Simulation summary

We ran r2SCAN on bismuth sodium titanate (NaBiTi2O6) (Pc, No. 7) and found that its calculated density is 5.96 g/cm3, its decomposition energy ΔEd (compound minus competing phases) is 8 meV per atom and its atomisation energy per atom is 5.62 eV/atom. When Na0.5Bi0.5TiO3 (alloy, rhombohedral perovskite, R3c) is measured, the density is 6.01 g/cm³ (ceramic, X-ray density, powder XRD Rietveld). When CsVNF3 (R3m, No. 160) is calculated with r2SCAN, the calculated density is 1.34 g/cm3, the decomposition energy ΔEd (compound minus competing phases) is 360 meV per atom and the atomisation energy per atom is 4.46 eV/atom. When Li2PdNbO2 (P-6m2, No. 187) is calculated with r2SCAN, the calculated density is 6.07 g/cm3, the decomposition energy ΔEd (compound minus competing phases) is 89 meV per atom, the atomisation energy per atom is 5.06 eV/atom and the electronic density of states at the Fermi level N(EF) is 0.10 per eV per atom. We ran r2SCAN on LiTi2Ga (Fm-3m, No. 225) and found that its calculated density is 4.55 g/cm3, its decomposition energy ΔEd (compound minus competing phases) is 161 meV per atom, its atomisation energy per atom is 3.63 eV/atom and its electronic density of states at the Fermi level N(EF) is 0.38 per eV per atom. We ran r2SCAN on Rh4ZnB3 (Pmmm, No. 47) and found that its calculated density is 9.51 g/cm3, its decomposition energy ΔEd (compound minus competing phases) is 47 meV per atom, its atomisation energy per atom is 5.64 eV/atom and its electronic density of states at the Fermi level N(EF) is 0.27 per eV per atom. We ran r²SCAN+rVV10 on Ba2BiBrCl6 (Immm) and found that its calculated density is 4.59 g/cm3 and its atomisation energy per atom is 3.79 eV/atom. We ran r2SCAN on LiMg4In (Amm2) and found that its calculated density is 2.80 g/cm3, its decomposition energy ΔEd (compound minus competing phases) is 40 meV per atom, its atomisation energy per atom is 1.91 eV/atom and its electronic density of states at the Fermi level N(EF) is 0.33 per eV per atom. We ran optB86b-vdW on magnesium bromide (MgBr2) (P-3m1, No. 164) and found that its calculated density is 3.82 g/cm3 and its decomposition energy ΔEd (compound minus competing phases) is -845 meV per atom. In experiments on it, the density is 3720 kg/m³, or 3.72 g/cm³ (298 K). When CsAg3Re4O16 (C2, No. 5) is calculated with r2SCAN, the calculated density is 6.26 g/cm3, the decomposition energy ΔEd (compound minus competing phases) is 30 meV per atom and the atomisation energy per atom is 5.08 eV/atom. We ran r²SCAN+rVV10 on BaCdTe2 (Pnma, No. 62) and found that its calculated density is 5.80 g/cm3 and its atomisation energy per atom is 3.42 eV/atom. When NaZrMnH6 (F-43m, No. 216) is calculated with r2SCAN, the calculated density is 4.20 g/cm3, the decomposition energy ΔEd (compound minus competing phases) is -28 meV per atom and the atomisation energy per atom is 3.01 eV/atom. When tristrontium silicate (Sr3SiO5) (P4/ncc, No. 130) is calculated with r2SCAN, the calculated density is 4.72 g/cm3, the decomposition energy ΔEd (compound minus competing phases) is 6 meV per atom and the atomisation energy per atom is 5.91 eV/atom. We ran r2SCAN on MgMnSeS (P4/nmm, No. 129) and found that its calculated density is 4.19 g/cm3, its decomposition energy ΔEd (compound minus competing phases) is 39 meV per atom and its atomisation energy per atom is 3.88 eV/atom. When yttrium scandate (YScO3) (R3c, No. 161) is calculated with r2SCAN, the calculated density is 4.71 g/cm3, the decomposition energy ΔEd (compound minus competing phases) is 36 meV per atom and the atomisation energy per atom is 7.17 eV/atom. Experiment gives YScO3 (perovskite, Pnma) a density of 4.931 g/cm³ (from unit-cell volume). When chalcopyrite magnesium silicon arsenide (I-42d, No. 122) is calculated with r²SCAN+rVV10, the calculated density is 3.62 g/cm3, the decomposition energy ΔEd (compound minus competing phases) is -21 meV per atom and the atomisation energy per atom is 3.60 eV/atom. When PbSb2Se2S2 (R-3m, No. 166) is calculated with r²SCAN+rVV10, the calculated density is 6.10 g/cm3, the decomposition energy ΔEd (compound minus competing phases) is 33 meV per atom and the atomisation energy per atom is 3.27 eV/atom. We ran r²SCAN+rVV10 on CaAlNbO5 (C2/c, No. 15) and found that its calculated density is 4.00 g/cm3 and its atomisation energy per atom is 6.62 eV/atom. We ran r2SCAN on LaPd2H2 (P6/mmm, No. 191) and found that its calculated density is 8.41 g/cm3, its decomposition energy ΔEd (compound minus competing phases) is 63 meV per atom, its atomisation energy per atom is 3.97 eV/atom and its electronic density of states at the Fermi level N(EF) is 0.28 per eV per atom. When Cs2LaAcO4 (P-3m1, No. 164) is calculated with r2SCAN, the calculated density is 6.57 g/cm3, the decomposition energy ΔEd (compound minus competing phases) is 7 meV per atom and the atomisation energy per atom is 5.28 eV/atom. When Rb4K3NaO4 (P-43m, No. 215) is calculated with r2SCAN, the calculated density is 3.35 g/cm3, the decomposition energy ΔEd (compound minus competing phases) is 43 meV per atom and the atomisation energy per atom is 2.59 eV/atom. When Ba2CuO2Br (R-3m) is calculated with optB86b-vdW, the calculated density is 4.84 g/cm3 and the decomposition energy ΔEd (compound minus competing phases) is -21 meV per atom. We ran r²SCAN+rVV10 on Li2HfBr6 (C2/m, No. 12) and found that its calculated density is 4.65 g/cm3, its decomposition energy ΔEd (compound minus competing phases) is 39 meV per atom and its atomisation energy per atom is 3.73 eV/atom. We ran r2SCAN on PdSb2 (Pa-3) and found that its calculated density is 8.37 g/cm3, its decomposition energy ΔEd (compound minus competing phases) is -41 meV per atom, its atomisation energy per atom is 3.41 eV/atom and its electronic density of states at the Fermi level N(EF) is 0.29 per eV per atom. Experimentally, it has a density of 8.625 g/cm³ (pyrite, 298 K). When LiSbS2 (R-3m, No. 166) is calculated with PBE, the calculated density is 3.87 g/cm3, the decomposition energy ΔEd (compound minus competing phases) is 22 meV per atom and the atomisation energy per atom is 3.26 eV/atom.